formula	symmetry	system	functional	remark	result	expt.
Fe5Co4Si3	P3m1, #156	-	r2SCAN, Reuss's bound at 300 K	-	bulk modulus (Reuss bound) at 300 K calculated with r²SCAN 220.4 GPa	-
LiYPt2As2	P63/mmc, #194	-	anisotropic Eliashberg theory in PBEsol	-	superconducting transition temperature from anisotropic Eliashberg theory 2.7 K	-
Sn2SICl	Pnma	-	DFT (r2SCAN)	-	magnetic moment 0.00 μ_B/atom	-
Na3Dy2(BO3)3	Amm2, #38	-	DFT (r2SCAN)	without LO-TO splitting	top zone-centre optical mode 1342 cm⁻¹	-
BPO4	P-43n, #218	-	r2SCAN+rVV10	-	density ρ 2.28 g/cm³; cohesive energy of the solid 6.03 eV per atom	BPO4 (tetragonal, I-4): density = 2.804 g/cm³ (X-ray density, grown by chemical transport)
NaSnAs	P63mc, #186	-	r2SCAN+rVV10 with independent particles and r2SCAN+rVV10's gap	-	IPA optical dielectric constant 10.99; polarization-dependent absorption edge shift 0.23 eV	-
Mg7HgTa4O18	P3, #143	-	DFT (r2SCAN)	-	density ρ 6.91 g/cm³; formation energy with respect to competing phases 28 meV per atom; cohesive energy of the solid 6.07 eV per atom	-
Au4SnSb3	Imm2, #44	-	DFT (r2SCAN)	-	density ρ 11.18 g/cm³; formation energy with respect to competing phases 39 meV per atom; cohesive energy of the solid 3.10 eV per atom; N(EF) 0.37 per eV per atom	-
ordered K0.5Na2.5As	R-3m, #166	-	DFT (r2SCAN)	-	calculated Kane energy at the minimum direct band gap 8.36 eV	-
ScOBr	Pmmn, #59	-	DFT (r2SCAN)	-	calculated Kane energy at the minimum direct band gap 0.21 eV	-
BaHgBO3	C2/m	-	DFT (r2SCAN)	-	electronic part of the relative permittivity (εel) 3.65	-
RbLa2PaO6	P-3m1, #164	temperature: 300	DFT (r2SCAN)	-	4-phonon to total scattering rate ratio for heat-carrying modes (phonon BTE, r2SCAN, 300 K) 10 %; phonon mean-free-path at a normalised accumulated thermal conductivity of 0.5 at 300 K (Peierls–Boltzmann equation, r²SCAN) 13.6 nm	-